Calculated properties

Within LAK on r2SCAN geometries, an O atom (neighbours Ga at 1.91 Å (which has 4 O), Zn at 2.10 Å (4 O), In at 2.17 Å (4 O), Zn at 2.19 Å (4 O); 2.59 Å from the defect) at interstitial H (charge 0; as H on metal; nearest metals Zn at 1.8 Å, Zn at 2.7 Å, Ga at 3.0 Å, Ga at 3.3 Å and Ga at 3.3 Å) in a-InGaZnO₄ (remark: a learned potential made the glass; this form is never the stable one in HSE06) is found to have a ¹⁷O a_iso of -32.6 MHz, a principal ¹⁷O HFCC (smallest in magnitude) of -21.7 MHz, an intermediate-magnitude principal value of the ¹⁷O hyperfine tensor of -22.2 MHz and a largest-magnitude principal component of the oxygen-17 hyperfine interaction of -53.9 MHz.